## Pt$_{2}$Te$_{3}$ (space group C2/m, no. 12)
r²SCAN-L results
density of states within about 0.4 eV of the Fermi energy: 0.346 states/eV per atom

## ordered Hf$_{0.5}$Ti$_{0.5}$WO$_{4}$ (space group Imm2, no. 44), neutral V$_{\mathrm{W}}$ (site 1 of 2), 36-atom supercell, referenced to the pure elements
HSE06 hybrid DFT results
remark: doubtful: it includes the strain energy of another functional's geometry
ΔE$_{f}$: -0.80 eV

## SnGe$_{4}$Si (space group Cm, no. 8)
DFT (PBEsol) results
unit-cell parameter a: 13.54 Å
b: 4.096 Å
c lattice constant: 11.56 Å

## RbCa$_{2}$Cl$_{5}$ (space group Immm, no. 71), (100) surface plane, 10.5 Å thick film
HSE06 hybrid DFT results
calculated bandgap energy: 5.40 eV

## Zr$_{3}$Sn (space group Pm$\bar{3}$m, no. 221), (111) surface plane, 12.7 Å thick film
r²SCAN+SOC results
density of states within about 0.2 eV of the Fermi energy: 1.085 states/eV per atom

## LaPtGeSi (space group P2$_{1}$/m, no. 11), As$_{\mathrm{Ge}}$, 1 out of 8
AM05 results
remark: doubtful: it includes the strain energy of another functional's geometry
substitution energy E$_{sub}$: -0.34 eV

## Fe$_{6}$AlGaB (space group P$\bar{6}$, no. 174)
DFT-LDA results
density of states within about 0.4 eV of the Fermi energy: 0.770 states/eV per atom
spin polarisation near the Fermi level: -29.11 %
largest local magnetic moment (spin contribution): 2.183 μB

## MoCuAl10 (space group P-1), neutral Al vacancy (next to 10 Al, 1 Cu and 1 Mo), 36-atom cell
HISS results
density of states within about 0.4 eV of the Fermi energy: 0.367 states/eV per atom